Calculated properties

Q: What does r2SCAN+U give for Bi₃CoO₆ in Cmc2₁, orthorhombic?
A: The average volume of bismuth atoms by Bader partitioning is 18.7 Å3, the average volume of cobalt atoms by Bader partitioning is 10.7 Å3 and the average volume of oxygen atoms by Bader partitioning is 14.5 Å3.

Task: estimate the r2SCAN+rVV10 result for K₃Mg₂CdCl₉ in P-3m1, trigonal.
Answer: mean atomic volume 25.2 Å^3/atom

Q: What does r2SCAN shifted to the HSE06 gap give for HoMoO₄F in P2₁/c, monoclinic?
A: The refractive index n for 589 nm light polarised at 27° to the c axis is 1.96, the refractive index at 589 nm for light polarized at 50° to a is 2.01 and the refractive index at 589 nm for light polarized along b is 2.03.

Q: What does r2SCAN+rVV10 give for FrK₃S₂ in Pmc2₁, orthorhombic?
A: The number of electrons in occupied 3p states per K atom is 6.0, the barycentre of the filled part of the K 3p band referenced to the valence band edge E_v is -13.52 eV, the number of electrons in occupied 3p states per S atom is 5.4 and the barycentre of the filled part of the S 3p band referenced to the valence band edge E_v is -0.49 eV.

Task: estimate the r2SCAN+rVV10 result for Y₅BiTe₄ in Immm, orthorhombic.
Answer: average volume of yttrium atoms by Bader partitioning 17.3 Å3, average volume of bismuth atoms by Bader partitioning 43.2 Å3 and average volume of tellurium atoms by Bader partitioning 40.9 Å3

Task: estimate the HSE result for TlMgVCl₆ in C2/c, monoclinic.
Answer: theoretical E_g 2.63 eV

Q: What does r2SCAN+rVV10 give for K₂Th₂SnTe₆ in C2/m, monoclinic?
A: The barycentre of the filled part of the Sn 5s band referenced to the valence band edge E_v is -5.21 eV, the number of electrons in occupied 5p states per Sn atom is 1.8, the number of electrons in occupied 5s states per Te atom is 1.7, the barycentre of the filled part of the Te 5s band referenced to the valence band edge E_v is -10.15 eV, the number of electrons in occupied 5p states per Te atom is 4.6 and the barycentre of the filled part of the Te 5p band referenced to the valence band edge E_v is -1.68 eV.

Q: What does r²SCAN give for Sr₂CuAl₇ in P-4m2, tetragonal?
A: The lightness (L*) is 81, the CIE 1976 a* coordinate is 2, the CIELAB yellow-blue coordinate b* is -3 and the metric chroma C*_ab is 3.

Task: estimate the r²SCAN result for GdAuAs₂ in Pnma, orthorhombic (remark: metallic, and in good metals electrons carry most of the heat).
Answer: Pugh ratio (K/G) 1.94, longitudinal elastic wave velocity (v_l) 3.64 km s⁻¹, shear wave velocity 2.01 km s⁻¹, Debye sound velocity v_D 2.24 km s⁻¹, Debye temp. 242 K and minimum lattice thermal conductivity κ_min 0.56 W/(m K)

Q: What does r²SCAN give for AcAuZn in P6₃/mmc, hexagonal?
A: The spectral width of the hyperbolic regime is 0.00 eV and the average interband ε₂ between 800 and 2500 nm is 42.

Task: estimate the r²SCAN result for LaAu₂GaSi in P4/nmm, tetragonal.
Answer: ρλ product along the least favorable axis 20.2 ×10⁻¹⁶ Ω m²

Task: estimate the r²SCAN result for Ba3Mg2In in Cmmm.
Answer: small-sphere absorption in water over the 400–700 nm range 31 μm²/μm³ and small-sphere absorption in water over the 700–1350 nm range 8.3 μm²/μm³

Q: What does r²SCAN give for ZrO₂ in P4/nbm, tetragonal?
A: The nearest-neighbour bond length d(Zr–O) is 2.05 Å.

Q: What does HSE give for KCoIrS₃ in P2₁/m, monoclinic?
A: The theoretical smallest direct band-gap energy E_g,dir is 2.16 eV and the theoretical SOC-corrected band gap is 2.13 eV.

Q: What does r²SCAN give for AgTiF5 in C2/c?
A: The 44 component of the elastic stiffness tensor in Voigt notation is 0.4 GPa, the 55 component of the elastic stiffness tensor in Voigt notation is 22.7 GPa, the 66 component of the elastic stiffness tensor in Voigt notation is 3.1 GPa, the 15 component of the elastic stiffness tensor in Voigt notation is -6.5 GPa, the 25 component of the elastic stiffness tensor in Voigt notation is 15.8 GPa and the 35 component of the elastic stiffness tensor in Voigt notation is -10.8 GPa.

Q: What does r²SCAN give for Ba3AuGa in Fmmm?
A: The real part of the relative permittivity at 633 nm is -1.1 and the imaginary part of the dielectric function at 633 nm is 11.